Simulation summary

Task: estimate the DFT (PBEsol) result for AuCNS (R3m) (remark: without LO-TO splitting).
Answer: top zone-centre optical mode 2179 cm⁻¹

Q: What does HSE12s give for tetragonal Sc-Ag-Ga compound ScAg2Ga2 (I4/mmm, #139) (remark: without LO-TO splitting)?
A: The top zone-centre optical mode is 256 cm⁻¹.